DFT results

HISS gives an O vacancy near the interface of orthorhombic Hf0.5Zr0.5O2(100) on amorphous SiO2 (0.7 Å into the orthorhombic Hf0.5Zr0.5O2 from interface 1, total charge 0, reaction: the O vacancy + H2 → 2 H on its cations) (remark: one path at one site in one model; the start was held apart, and is no minimum; the H2 is bound to the site; not checked against measurements) an initial-state energy relative to the isolated neutral site and gas-phase H$_{2}$ of 0.81 eV. HSE06 predicts that O vacancy near the amorphous Al$_{2}$O$_{3}$/amorphous InGaZn$_{4}$O$_{7}$ interface (0.2 Å into the amorphous Al2O3 from interface 1, total charge 0, reaction: the O vacancy + H2 → 2 H on its cations) (remark: one path at one site in one model; not checked against measurements) has an initial-state energy relative to the isolated neutral site and gas-phase H$_{2}$ of 0.90 eV, a ΔE$_{TS}$ vs. neutral site + H$_{2}$(g) of 1.52 eV and an energy change from the isolated neutral site and gaseous H$_{2}$ to the final state of 0.06 eV. r2SCAN+rVV10 predicts that O vacancy near the amorphous Al$_{2}$O$_{3}$/amorphous InGa$_{3}$Zn$_{2}$O$_{8}$ interface (5.1 Å into the amorphous Al2O3 from interface 2, total charge 0, reaction: the O vacancy + H2 → 2 H on its cations) (remark: one path at one site in one model; the reactants have a lower arrangement; not checked against measurements) has an initial-state energy relative to the isolated neutral site and gas-phase H$_{2}$ of 0.45 eV. r2SCAN+rVV10 gives non-defect Hf-O bond near the interface of a-SiO$_{2}$ covered by a-HfO$_{2}$ (2.1 Å into the amorphous HfO2 from interface 1, total charge 0, reaction: Hf-O + H2 → Hf-H + H-O) (remark: one path at one site in one model; not checked against measurements) an initial-state energy relative to the isolated neutral site and gas-phase H$_{2}$ of 0.19 eV, a ΔE$_{TS}$ vs. neutral site + H$_{2}$(g) of 2.11 eV and an energy change from the isolated neutral site and gaseous H$_{2}$ to the final state of 1.84 eV. HISS predicts that O vacancy near the amorphous HfO$_{2}$/amorphous InGaZn$_{4}$O$_{7}$ interface (2.9 Å into the amorphous InGaZn4O7 from interface 2, total charge 0, reaction: the O vacancy + H2 → 2 H on its cations) (remark: one path at one site in one model; the reactants have a lower arrangement; not checked against measurements) has an initial-state energy relative to the isolated neutral site and gas-phase H$_{2}$ of 0.59 eV. r2SCAN+rVV10 predicts that a regular Hf-O bond near the interface of amorphous HfO2 on monolayer WS2 (2.2 Å into the amorphous HfO2 from interface 1, total charge 0, reaction: Hf-O + H2 → Hf-H + H-O) (remark: one path at one site in one model; not checked against measurements) has an initial-state energy relative to the isolated neutral site and gas-phase H$_{2}$ of 0.38 eV, a ΔE$_{TS}$ vs. neutral site + H$_{2}$(g) of 0.99 eV and an energy change from the isolated neutral site and gaseous H$_{2}$ to the final state of 0.83 eV. RPBE gives non-defect Al-O bond near the interface of a-InGaZnO$_{4}$ covered by a-Al$_{2}$O$_{3}$ (0.3 Å into the amorphous InGaZnO4 from interface 1, total charge 0, reaction: among the atoms of Al-O + H2, a step that breaks In-O, Zn-O, Zn-O and H-H and forms Zn-O, Zn-H, Zn-O and O-H) (remark: one path at one site in one model; not checked against measurements) an initial-state energy relative to the isolated neutral site and gas-phase H$_{2}$ of 0.84 eV and an energy change from the isolated neutral site and gaseous H$_{2}$ to the final state of 1.67 eV. HISS predicts that oxygen vacancy near the Al$_{2}$O$_{3}$/GaN(0001) interface (2.7 Å into the amorphous Al2O3 from interface 1, the Ga face, (0001), of GaN against Al2O3, total charge 0, reaction: the O vacancy + H2 → 2 H on its cations) (remark: one path at one site in one model; the reactants have a lower arrangement; not checked against measurements) has an initial-state energy relative to the isolated neutral site and gas-phase H$_{2}$ of 0.57 eV. r2SCAN gives an O vacancy near the interface of nitrided SiO2 on Si(001) (0.2 Å into the amorphous SiO2 from interface 1, total charge 0, reaction: Si-Si + H2 → Si-H + H-Si) (remark: one path at one site in one model; an end point may not be fully relaxed; not checked against measurements) an initial-state energy relative to the isolated neutral site and gas-phase H$_{2}$ of 0.62 eV, a ΔE$_{TS}$ vs. neutral site + H$_{2}$(g) of 2.07 eV and an energy change from the isolated neutral site and gaseous H$_{2}$ to the final state of 0.28 eV. RPBE gives non-defect Al-O bond near the interface of a-Al$_{2}$O$_{3}$ covered by a-ZrO$_{2}$ (1.0 Å into the amorphous Al2O3 from interface 1, total charge 0, reaction: Al-O + H2 → Al-H + H-O) (remark: one path at one site in one model; not checked against measurements) an initial-state energy relative to the isolated neutral site and gas-phase H$_{2}$ of 2.04 eV, a ΔE$_{TS}$ vs. neutral site + H$_{2}$(g) of 2.52 eV and an energy change from the isolated neutral site and gaseous H$_{2}$ to the final state of 2.21 eV. RPBE gives a regular In-O bond near the interface of amorphous Al2O3 on bixbyite In2O3(001) (0.3 Å into the amorphous Al2O3 from interface 1, total charge 0, reaction: In-O + H2 → In-H + H-O) (remark: one path at one site in one model; the bonds that change differ from those named; not checked against measurements) an initial-state energy relative to the isolated neutral site and gas-phase H$_{2}$ of 1.49 eV and a ΔE$_{TS}$ vs. neutral site + H$_{2}$(g) of 1.68 eV. r2SCAN+rVV10 gives a regular In-O bond near the interface of amorphous SiO2 on amorphous InGaZnO4 (1.8 Å into the amorphous InGaZnO4 from interface 1, total charge 0, reaction: In-O + H2 → In-H + H-O) (remark: one path at one site in one model; not checked against measurements) an initial-state energy relative to the isolated neutral site and gas-phase H$_{2}$ of 0.73 eV, a ΔE$_{TS}$ vs. neutral site + H$_{2}$(g) of 0.98 eV and an energy change from the isolated neutral site and gaseous H$_{2}$ to the final state of 0.93 eV. HSE06 gives a regular Hf-O bond near the interface of amorphous HfO2 on amorphous InGaZnO4 (1.5 Å into the amorphous HfO2 from interface 2, total charge 0, reaction: Hf-O + H2 → Hf-H + H-O) (remark: one path at one site in one model; an end point may not be fully relaxed; not checked against measurements) an initial-state energy relative to the isolated neutral site and gas-phase H$_{2}$ of 1.52 eV, a ΔE$_{TS}$ vs. neutral site + H$_{2}$(g) of 2.23 eV and an energy change from the isolated neutral site and gaseous H$_{2}$ to the final state of 1.84 eV. HISS predicts that a regular Al-O bond near the interface of amorphous Al2O3 on amorphous In3GaZn2O8 (0.1 Å into the amorphous In3GaZn2O8 from interface 1, total charge 0, reaction: Al-O + H2 → Al-H + H-O) (remark: one path at one site in one model; not checked against measurements) has an initial-state energy relative to the isolated neutral site and gas-phase H$_{2}$ of 0.72 eV, a ΔE$_{TS}$ vs. neutral site + H$_{2}$(g) of 3.00 eV and an energy change from the isolated neutral site and gaseous H$_{2}$ to the final state of 2.04 eV. r2SCAN+rVV10 predicts that an O vacancy near the interface of HfO2/SiO2 on Si(001) (0.3 Å into the Si from interface 1, the upper (001) face of Si against SiO2, total charge 0, reaction: Si-Si + H2 → Si-H + H-Si) (remark: one path at one site in one model; not checked against measurements) has an initial-state energy relative to the isolated neutral site and gas-phase H$_{2}$ of -0.35 eV, a ΔE$_{TS}$ vs. neutral site + H$_{2}$(g) of 2.01 eV and an energy change from the isolated neutral site and gaseous H$_{2}$ to the final state of 0.55 eV. HSE06 predicts that near-interface V_O for SiO$_{2}$ on the polar c-plane faces of 4H-SiC (0.4 Å into the amorphous SiO2 from interface 2, the C face, (000-1), of 4H-SiC against SiO2, total charge 0, reaction: Si-C + H2 → Si-H + H-C) (remark: one path at one site in one model; not checked against measurements) has an initial-state energy relative to the isolated neutral site and gas-phase H$_{2}$ of 0.72 eV, a ΔE$_{TS}$ vs. neutral site + H$_{2}$(g) of 1.58 eV and an energy change from the isolated neutral site and gaseous H$_{2}$ to the final state of -1.19 eV. r2SCAN+rVV10 predicts that a regular Si-Ge bond near the interface of SiO2 on Ge(001) (0.2 Å into the amorphous SiO2 from interface 2, total charge 0, reaction: Si-Ge + H2 → Si-H + H-Ge) (remark: one path at one site in one model; the reactants have a lower arrangement; not checked against measurements) has an initial-state energy relative to the isolated neutral site and gas-phase H$_{2}$ of -0.01 eV.